{"formula": "Zr2CoAg", "sg": "Amm2", "case": "(010) plane strained biaxially by -1%", "xc": "PBE", "DOS within ~0.2 eV of E_F [states/eV per atom]": 0.904, "average v_F [10⁵ m/s]": 2.187, "strain energy [meV per atom]": 1.898, "mean biaxial stress (tension positive) [GPa]": -1.330}
{"formula": "Nb2GeO2", "case": "2D sheet", "xc": "PBEsol", "calculated energy band gap [eV]": 0.00}
{"formula": "ordered InTe0.5Se0.5", "sg": "Cm", "case": "+3.38% shear, axes [001] and [010]", "xc": "rev-vdW-DF2", "remark": "doubtful: the gap is so narrow that the bands may be crossed or inverted", "calculated energy band gap [eV]": 0.08}
{"formula": "Sm2Mn2Ni15", "sg": "R-3m", "xc": "PBE", "enthalpy of formation [eV atom⁻¹]": -0.20}
{"formula": "ZrWN2", "sg": "P-6m2", "xc": "LAK", "remark": "doubtful: it includes the strain energy of another functional's geometry", "enthalpy of formation [eV atom⁻¹]": -0.92}
{"formula": "ScAl2BN4", "sg": "Cm", "xc": "PBE+D3(BJ)", "cell volume per atom [Å^3/atom]": 9.1}
{"formula": "ordered Zr0.5Ti0.5Cu", "sg": "Amm2", "case": "(100) plane strained biaxially by +1.6%", "xc": "PBEsol", "longest center-to-vertex distance in the Zr coordination polyhedron [angstrom]": 3.169, "perpendicular strain ε_⊥ along the (100) normal [%]": -1.664}
{"formula": "ordered ZnS0.4Te0.6", "sg": "R3m", "case": "uniaxial strain ε = -0.75% along [1-100]", "xc": "PBEsol", "calculated direct band gap [eV]": 0.256}
{"formula": "InSbSe2Te", "sg": "R3m", "case": "(0001) plane strained biaxially by -1%", "xc": "PBE+D3(BJ)", "strain energy [meV per atom]": 1.431, "mean biaxial stress (tension positive) [GPa]": -0.844}
{"formula": "ζ-Mn2N", "sg": "Pbcn", "case": "uniaxial strain ε = +2.4% along [001]", "xc": "PBEsol", "DOS within ~0.4 eV of E_F [states/eV per atom]": 0.770, "spin polarisation of the electronic states near the Fermi level [%]": 3.89, "max. atomic spin moment m_s [μ_B]": 2.110, "experiment": "unstrained Mn2N (orthorhombic, Pbcn): ordered moment = 1.6 μB (for Mn, 120 K)"}
{"formula": "Cu", "sg": "Fm-3m", "xc": "PBE", "polycrystalline transverse sound velocity [km s⁻¹]": 2.399, "Debye temperature from elastic constants [K]": 350.4, "experiment": "transverse speed of sound = 2250 m/s (polycrystal, ultrasonic), Debye temperature = 343 K (low-temperature value)"}
{"formula": "gamma-Ge3N4", "sg": "Fd-3m", "xc": "PBE0@PBE", "calculated energy band gap [eV]": 4.14}